First-principles data

Formula, Space group, Theory, Remark, Result
Ca₂As, I4/mmm, r2SCAN + spin-orbit coupling, "The undoped crystal's own electrons and holes change the coefficient by 10 μV/K or more up to 10²¹ per cm³ at 300 K, up to 10²¹ at 600 K and up to 10²¹ at 900 K, and the second set's often at heavier doping and lower temperature too. Those values, of which some even have their sign reversed, hang on the overlap, and on giving electrons and holes the same relaxation time. r2SCAN can close a real gap. HSE06 gives these bands a gap of 0.39 eV", undoped carriers of each sign (300 K) 1.6e+20 per cm³; undoped carriers of each sign (600 K) 2.7e+20 per cm³; undoped carriers of each sign (900 K) 3.8e+20 per cm³
SeS, C2, r2SCAN + spin-orbit coupling, -, undoped carriers of each sign (900 K) 8.5e+15 per cm³
Ga₄As₃N, P4̄3m, HSE06 + spin-orbit coupling, -, undoped carriers of each sign (300 K) 1e+19 per cm³; undoped carriers of each sign (600 K) 2.1e+19 per cm³; undoped carriers of each sign (900 K) 3.9e+19 per cm³
Ca₂Pd₂Ge, Fdd2, r2SCAN + spin-orbit coupling, "The undoped crystal's own electrons and holes change the coefficient by 10 μV/K or more up to 10²⁰ per cm³ at 300 K, up to 10²¹ at 600 K and up to 10²¹ at 900 K, and the second set's often at heavier doping and lower temperature too. Those values, of which some even have their sign reversed, hang on the overlap, and on giving electrons and holes the same relaxation time. HSE06 gives these bands no gap", undoped carriers of each sign (300 K) 4.1e+20 per cm³; undoped carriers of each sign (600 K) 5.3e+20 per cm³; undoped carriers of each sign (900 K) 7.3e+20 per cm³
ordered Hg₀.₈Zn₀.₂Te, R3m, r2SCAN + spin-orbit coupling, "The undoped crystal's own electrons and holes change the coefficient by 10 μV/K or more up to 10¹⁹ per cm³ at 300 K, up to 10¹⁹ at 600 K and up to 10²⁰ at 900 K, and the second set's often at heavier doping and lower temperature too. Those values, of which some even have their sign reversed, hang on the overlap, and on giving electrons and holes the same relaxation time. r2SCAN can close a real gap", undoped carriers of each sign (300 K) 1.3e+18 per cm³; undoped carriers of each sign (600 K) 4.6e+18 per cm³; undoped carriers of each sign (900 K) 1e+19 per cm³
LaInPO, R3̄m, r2SCAN + spin-orbit coupling, -, undoped carriers of each sign (900 K) 3.6e+15 per cm³
PrAsS, Pnma, DFT-HSE06, -, undoped carriers of each sign (300 K) 1.3e+18 per cm³; undoped carriers of each sign (600 K) 6.7e+18 per cm³; undoped carriers of each sign (900 K) 1.6e+19 per cm³
orthorhombic SiAs₂, -, HSE06 + spin-orbit coupling, -, undoped carriers of each sign (900 K) 8.9e+15 per cm³